First-principles data

Q: What does r²SCAN give for Y2Rh2Sn3 in No. 12?
A: The reflectance at a wavelength of 450 nm is 48 %, the reflectance at a wavelength of 550 nm is 48 %, the reflectance at a wavelength of 633 nm is 51 % and the reflectance at a wavelength of 650 nm is 51 %.

Q: What does r²SCAN give for Ni7Ga in Fm-3m?
A: The reflectance at a wavelength of 450 nm is 63 %, the reflectance at a wavelength of 550 nm is 61 %, the reflectance at a wavelength of 633 nm is 65 % and the reflectance at a wavelength of 650 nm is 66 %.

Q: What does r²SCAN give for HfFe4Ga in No. 216?
A: The reflectance at a wavelength of 450 nm is 50 %, the reflectance at a wavelength of 550 nm is 55 %, the reflectance at a wavelength of 633 nm is 55 % and the reflectance at a wavelength of 650 nm is 55 %.

Q: What does r²SCAN give for Sc4RhAu2Zn in No. 166?
A: The reflectance at a wavelength of 450 nm is 35 %, the reflectance at a wavelength of 550 nm is 39 %, the reflectance at a wavelength of 633 nm is 49 % and the reflectance at a wavelength of 650 nm is 51 %.

Q: What does r²SCAN give for Sc2PdCuGa4 in Amm2?
A: The reflectance at a wavelength of 450 nm is 51 %, the reflectance at a wavelength of 550 nm is 54 %, the reflectance at a wavelength of 633 nm is 56 % and the reflectance at a wavelength of 650 nm is 56 %.

Q: What does r²SCAN give for Ti2Pd9Pt in P4/mmm?
A: The reflectance at a wavelength of 450 nm is 63 %, the reflectance at a wavelength of 550 nm is 65 %, the reflectance at a wavelength of 633 nm is 66 % and the reflectance at a wavelength of 650 nm is 66 %.

Task: estimate the r²SCAN result for YCu2AgP2 in No. 164.
Answer: reflectance at a wavelength of 450 nm 39 %, reflectance at a wavelength of 550 nm 42 %, reflectance at a wavelength of 633 nm 50 % and reflectance at a wavelength of 650 nm 50 %

Q: What does r2SCAN+rVV10 give for tantalum triselenide in No. 59?
A: The reflectance at a wavelength of 450 nm is 35 %, the reflectance at a wavelength of 550 nm is 34 %, the reflectance at a wavelength of 633 nm is 35 % and the reflectance at a wavelength of 650 nm is 34 %.